A (0 1 0)-oriented surface of ordered In0.5Ga0.5P0.75As0.25 in #8 (8.1 Å thick film) was studied in r2SCAN, where its theoretical band gap equals 1.9 eV.
A (1 0 0)-oriented surface of Y4Ru3Ni in #139 (9.5 Å thick film) was studied in r2SCAN, where its theoretical band gap equals 0.0 eV.